Hf4Se7Te (P3m1), neutral Se vacancy (site 7 of 7), 36-atom cell, from the pure elements by HSE06+D3(BJ) (remark: doubtful: it includes the strain energy of another functional's geometry) → formation energy 4.51 eV
Pb3Cd3S5Se (P1), neutral Pb-on-S antisite (site 3 of 5), 24-atom cell, from the pure elements by r²SCAN → formation energy 3.54 eV
V<sub>6</sub>RuPd (Pm-3), neutral Va<sub>Pd</sub> defect, 32-atom supercell, elemental reference states by PET-OMat-S (machine-learned potential) → formation energy 3.44 eV
V2Mn4GeSi (P4/mmm), neutral V-on-Ge antisite, 32-atom cell, from the pure elements by GGA-PBEsol → formation energy -0.11 eV
Ti<sub>5</sub>Ta<sub>2</sub>Pd (Fmm2), neutral Va<sub>Ta</sub> defect, 32-atom supercell, elemental reference states by r²SCAN → formation energy 1.52 eV
Ni<sub>2</sub>Al<sub>9</sub> (P2<sub>1</sub>/c), neutral Va<sub>Al</sub> defect (site 5 of 5), 44-atom host supercell, Al-rich regime by r²SCAN → formation energy 1.09 eV
Ti2MoRu (P4/mmm), neutral Ru vacancy, 32-atom cell, from the pure elements by OFR2 (remark: doubtful: it includes the strain energy of another functional's geometry) → formation energy 3.26 eV
W<sub>2</sub>IrPt (P4/mmm), neutral Pt<sub>W</sub> defect, 36-atom supercell, elemental reference states by HSE (remark: doubtful: it includes the strain energy of another functional's geometry) → formation energy 0.11 eV
Cd4Zn2S5Se (P3m1), neutral Cd vacancy (site 2 of 4), 36-atom cell, from the pure elements by BEEF-vdW → formation energy 3.67 eV
Pd3Se4 (R-3m), neutral Se vacancy (site 1 of 2), 28-atom cell, Pd-rich by SevenNet-0 (machine-learned potential) (remark: doubtful: it includes the strain energy of another functional's geometry) → formation energy -0.40 eV
FeNi6Ga (P4/mmm), neutral Ni vacancy (next to 4 Ga and 8 Ni), 32-atom cell, from the pure elements by PET-OMat-S (machine-learned potential) → formation energy 1.19 eV
MgLa<sub>2</sub>Zn<sub>3</sub>Al<sub>4</sub> (P-4m2), neutral Zn<sub>i</sub> defect, 30-atom supercell, elemental reference states by r2SCAN+SOC (remark: doubtful: it includes the strain energy of another functional's geometry) → formation energy 1.48 eV
Sc<sub>4</sub>In<sub>3</sub>N<sub>7</sub> (Imm2), neutral Va<sub>N</sub> defect (site 1 of 7), 28-atom supercell, elemental reference states by PET-OMat-S (machine-learned potential) → formation energy 1.82 eV
SrPdRhGe<sub>2</sub> (P4/nmm), neutral Va<sub>Sr</sub> defect, 30-atom supercell, elemental reference states by SevenNet-l3i5 (machine-learned potential) → formation energy 2.83 eV
Sr<sub>3</sub>Mg<sub>4</sub>Au<sub>4</sub> (Immm), neutral Mg<sub>Au</sub> defect (8-fold site), 33-atom supercell, elemental reference states by r2SCAN+SOC (remark: doubtful: it includes the strain energy of another functional's geometry) → formation energy 2.04 eV
CaSnBr<sub>4</sub> (C2/m), neutral O<sub>i</sub> defect, 36-atom supercell, elemental reference states by HSE (remark: doubtful: it includes the strain energy of another functional's geometry) → formation energy 0.47 eV
Sr<sub>5</sub>Pd<sub>2</sub>Ag (Fmmm), neutral N<sub>i</sub> defect, 32-atom supercell, elemental reference states by r²SCAN → formation energy -0.87 eV
Z-phase NbCrN, neutral N<sub>i</sub> defect, 24-atom supercell, elemental reference states by r²SCAN → formation energy 0.08 eV
Ti<sub>5</sub>Ru<sub>4</sub>Zn (P4/mmm), neutral Va<sub>Ru</sub> defect (site 2 of 2), 40-atom supercell, elemental reference states by GGA-PBEsol → formation energy 3.05 eV
La4RhPd (P4/mcc), neutral La vacancy, 24-atom cell, from the pure elements by r²SCAN → formation energy 1.18 eV
CaNbSi<sub>2</sub>O<sub>7</sub> (C2), neutral H<sub>i</sub> defect, 33-atom supercell, elemental reference states by GGA-PBEsol → formation energy 0.11 eV
RbCuMnTe<sub>2</sub> (Imm2), neutral Te<sub>Mn</sub> defect, 30-atom supercell, elemental reference states by r²SCAN → formation energy 3.13 eV
SnGe<sub>7</sub>Se<sub>7</sub>Te (Pm), neutral Cu<sub>i</sub> defect, 32-atom supercell, elemental reference states by DFT-LDA (remark: doubtful: it includes the strain energy of another functional's geometry) → formation energy 0.62 eV
Ba2ZnSi3 (Fmmm), neutral Si vacancy (site 2 of 2), 24-atom cell, from the pure elements by r2SCAN+SOC → formation energy 1.97 eV
KCuSe (P63/mmc), neutral Cu-on-Se antisite, 24-atom cell, from the pure elements by HSE (remark: doubtful: it includes the strain energy of another functional's geometry) → formation energy 4.55 eV
La<sub>2</sub>IrPt<sub>3</sub>Si<sub>4</sub> (P-4m2), neutral La<sub>Pt</sub> defect (4-fold site), 40-atom supercell, elemental reference states by r²SCAN → formation energy 3.61 eV
TaMoC<sub>2</sub> (P-6), neutral Va<sub>Ta</sub> defect (site 2 of 3), 36-atom supercell, elemental reference states by r²SCAN → formation energy 7.34 eV
Ti<sub>2</sub>VGe<sub>2</sub> (P4/mbm), neutral Ge<sub>V</sub> defect, 30-atom supercell, elemental reference states by WC (remark: doubtful: it includes the strain energy of another functional's geometry) → formation energy 1.50 eV
Ca2BiTaO6 (R-3), neutral Ca vacancy, 30-atom cell, from the pure elements by GGA-PBEsol → formation energy 6.93 eV
La<sub>5</sub>Ru<sub>2</sub>Zn (Fmmm), neutral N<sub>i</sub> defect, 32-atom supercell, elemental reference states by GGA-PBEsol (remark: doubtful: it relaxed to a cell whose proportions differ from the given one's by over 8%) → formation energy -1.48 eV
Cd<sub>4</sub>OF<sub>6</sub> (P4<sub>2</sub>/nmc), neutral Cd<sub>i</sub> defect, 44-atom supercell, elemental reference states by GGA-PBEsol → formation energy 1.72 eV
Hf3PdNiAuAl3 (P3), neutral H interstitial, 27-atom cell, from the pure elements by GGA-PBEsol → formation energy -0.07 eV